Computed values

When the aqueous conversion of [Bi(NH2OH)(OH)(H2O)6]²⁺ (distorted dodecahedral, singlet, ligand bound by 1 amine N, protonated at O on N) to [Bi(NH2OH)(OH)(H2O)4]²⁺ (octahedral, singlet, ligand bound by 1 O on N, protonated at amine N) (balanced by liquid water; ligand, in any protonation state: hydroxylamine) is calculated with PBE0-D3(BJ)/SMD//B3LYP-D4 with no outer waters (remark: not checked against measurements), the standard Gibbs energy change at 25 °C is -20.4 kJ/mol.
We ran LC-ωPBE-D3(BJ)/SMD//B3LYP-D4 with no outer waters on the aqueous conversion of [Sc(C2O4)2(H2O)3]⁻ (pentagonal bipyramidal, singlet, ligand bound by 4 carboxyl O) to [Sc(C2O4)2(H2O)2]⁻ (octahedral, singlet, ligand bound by 4 carboxyl O) (balanced by liquid water; ligand, in any protonation state: oxalate) (remark: not checked against measurements) and found that its standard Gibbs energy change at 25 °C is -3.9 kJ/mol.
When the aqueous conversion of [Fe(C4H5NO4)(H2O)3]⁺ (distorted octahedral, sextet, ligand bound by 1 amine N and 2 carboxyl O) to [Fe(C4H5NO4)(H2O)3]⁺ (octahedral, sextet, ligand bound by 1 amine N and 2 carboxyl O) (ligand, in any protonation state: iminodiacetate) is calculated with LC-ωPBE-D3(BJ)/SMD//B3LYP-D4 with no outer waters (remark: not checked against measurements), the standard Gibbs energy change at 25 °C is 0.6 kJ/mol.
When the aqueous conversion of [Ti(C2H3O2)(H2O)5]²⁺ (pentagonal bipyramidal, doublet, ligand bound by 2 carboxyl O) to [Ti(C2H4O2)(OH)(H2O)4]²⁺ (octahedral, doublet, ligand bound by 1 carboxyl O, protonated at carboxyl O) (balanced by liquid water; ligand, in any protonation state: acetate) is calculated with r2SCAN-D4/SMD//B3LYP-D4 with no outer waters (remark: not checked against measurements), the standard Gibbs energy change at 25 °C is 19.1 kJ/mol.
When the aqueous conversion of [Y(C2H4O7P2)(H2O)4]⁻ (capped trigonal prismatic, singlet, ligand bound by 3 phosphoryl O, protonated at alcohol O) to [Y(C2H5O7P2)(OH)(H2O)5]⁻ (square antiprismatic, singlet, ligand bound by 2 phosphoryl O, protonated at alcohol O and phosphoryl O) (balanced by liquid water; ligand, in any protonation state: 1-hydroxyethane-1,1-diphosphonate) is calculated with r2SCAN-D4/SMD//B3LYP-D4 with no outer waters (remark: not checked against measurements), the standard Gibbs energy change at 25 °C is 23.3 kJ/mol.
When the aqueous conversion of [Cu(C5H10NO2S)(H2O)2] (distorted tetrahedral, singlet, ligand bound by 1 amine N and 1 thioether S) to [Cu(C5H10NO2S)(H2O)] (tetrahedral, singlet, ligand bound by 1 amine N, 1 carboxyl O and 1 thioether S) (balanced by liquid water; ligand, in any protonation state: L-methioninate) is calculated with ωB97M-V/SMD//B3LYP-D4 with no outer waters (remark: not checked against measurements), the standard Gibbs energy change at 25 °C is -10.3 kJ/mol.
When the aqueous conversion of [Bi(H3SiO4)2(H2O)3]⁺ (square pyramidal, singlet, ligand bound by 2 O, protonated at O ×6) to [Bi(H3SiO4)2(H2O)4]⁺ (octahedral, singlet, ligand bound by 2 O, protonated at O ×6) (balanced by liquid water; ligand, in any protonation state: silicate) is calculated with ωB97M-V/SMD//B3LYP-D4 with 12 explicit outer waters and a learned potential's vibrations (remark: not checked against measurements; unsure by about 10 kJ/mol; a structure keeps a stray imaginary mode), the standard Gibbs energy change at 25 °C is 1.0 kJ/mol.
When the aqueous conversion of [Pt(C3H2O4)(OH)2(H2O)2] (octahedral, singlet, ligand bound by 2 carboxyl O) to [Pt(C3H3O4)(OH)3(H2O)2] (octahedral, singlet, ligand bound by 1 carboxyl O, protonated at carboxyl O) (balanced by liquid water; ligand, in any protonation state: malonate) is calculated with ωB97M-V/SMD//B3LYP-D4 with 12 explicit outer waters and a learned potential's vibrations (remark: not checked against measurements; unsure by about 10 kJ/mol), the standard Gibbs energy change at 25 °C is 31.0 kJ/mol.
We ran ωB97M-V/SMD//B3LYP-D4 with 12 explicit outer waters and a learned potential's vibrations on the aqueous conversion of [Al(C2H4NO2)(H2O)4]²⁺ (octahedral, singlet, ligand bound by 1 amine N and 1 carboxyl O) to [Al(C2H5NO2)(OH)(H2O)4]²⁺ (octahedral, singlet, ligand bound by 1 carboxyl O, protonated at amine N) (balanced by liquid water; ligand, in any protonation state: glycinate) (remark: not checked against measurements; unsure by about 10 kJ/mol) and found that its standard Gibbs energy change at 25 °C is 12.0 kJ/mol.
We ran PBE0-D3(BJ)/SMD//B3LYP-D4 with no outer waters on the aqueous conversion of [Cd(CH2N5)(OH)(H2O)4] (distorted octahedral, singlet, ligand bound by 1 ring N) to [Cd(CH2N5)(OH)(H2O)3] (trigonal bipyramidal, singlet, ligand bound by 1 ring N) (balanced by liquid water; ligand, in any protonation state: 5-aminotetrazolate) (remark: not checked against measurements) and found that its standard Gibbs energy change at 25 °C is -3.6 kJ/mol.
We ran LC-ωPBE-D3(BJ)/SMD//B3LYP-D4 with no outer waters on the aqueous conversion of [Sn(C2O4)(OH)3(H2O)]⁻ (distorted octahedral, singlet, ligand bound by 2 carboxyl O) to [Sn(C2O4)(OH)3]⁻ (trigonal bipyramidal, singlet, ligand bound by 2 carboxyl O) (balanced by liquid water; ligand, in any protonation state: oxalate) (remark: not checked against measurements) and found that its standard Gibbs energy change at 25 °C is 9.9 kJ/mol.
We ran LC-ωPBE-D3(BJ)/SMD//B3LYP-D4 with no outer waters on the aqueous conversion of [Te(C2HO4)(OH)3] (seesaw, singlet, ligand bound by 1 carboxyl O, protonated at carboxyl O) to [Te(C2O4)(OH)2(H2O)] (square pyramidal, singlet, ligand bound by 2 carboxyl O) (balanced by liquid water; ligand, in any protonation state: oxalate) (remark: not checked against measurements) and found that its standard Gibbs energy change at 25 °C is 9.5 kJ/mol.
We ran LC-ωPBE-D3(BJ)/SMD//B3LYP-D4 with no outer waters on the aqueous conversion of [Sc(C2H5O7P2)(H2O)4] (pentagonal bipyramidal, singlet, ligand bound by 3 phosphoryl O, protonated at alcohol O and phosphoryl O) to [Sc(C2H6O7P2)(OH)(H2O)3] (octahedral, singlet, ligand bound by 2 phosphoryl O, protonated at alcohol O and phosphoryl O ×2) (balanced by liquid water; ligand, in any protonation state: 1-hydroxyethane-1,1-diphosphonate) (remark: not checked against measurements) and found that its standard Gibbs energy change at 25 °C is 5.1 kJ/mol.
We ran LC-ωPBE-D3(BJ)/SMD//B3LYP-D4 with no outer waters on the aqueous conversion of [Ce(C2H5O7P2)(OH)(H2O)4] (dodecahedral, singlet, ligand bound by 3 phosphoryl O, protonated at alcohol O and phosphoryl O) to [Ce(C2H5O7P2)(OH)(H2O)3] (pentagonal bipyramidal, singlet, ligand bound by 3 phosphoryl O, protonated at alcohol O and phosphoryl O) (balanced by liquid water; ligand, in any protonation state: 1-hydroxyethane-1,1-diphosphonate) (remark: not checked against measurements) and found that its standard Gibbs energy change at 25 °C is -9.9 kJ/mol.
We ran r2SCAN-D4/SMD//B3LYP-D4 with no outer waters on the aqueous conversion of [MoO(C6H4O2)(C6H5O2)2] (distorted octahedral, singlet, ligand bound by 4 phenolic O and 1 phenolic OH, protonated at coordinated phenolic O and phenolic O) to [MoO(C6H4O2)(C6H5O2)(C6H6O2)(OH)] (octahedral, singlet, ligand bound by 3 phenolic O and 1 phenolic OH, protonated at coordinated phenolic O and phenolic O ×2) (balanced by liquid water; ligand, in any protonation state: catecholate) (remark: not checked against measurements) and found that its standard Gibbs energy change at 25 °C is 30.3 kJ/mol.
We ran PBE0-D3(BJ)/SMD//B3LYP-D4 with no outer waters on the aqueous conversion of [Zr(C6H10NO4)(OH)(H2O)2] (capped octahedral, singlet, ligand bound by 2 alcohol O, 1 amine N and 1 carboxyl O) to [Zr(C6H11NO4)(OH)2] (octahedral, singlet, ligand bound by 1 alcohol O, 1 alcohol OH, 1 amine N and 1 carboxyl O, protonated at coordinated alcohol O) (balanced by liquid water; ligand, in any protonation state: bicinate) (remark: not checked against measurements) and found that its standard Gibbs energy change at 25 °C is -10.6 kJ/mol.